{"compound": "orthorhombic Sn2Ti2Bi4BaO15", "space_group": "Cmc21, orthorhombic", "method": "r²SCAN", "shear modulus G [GPa]": 53, "Young modulus [GPa]": 130}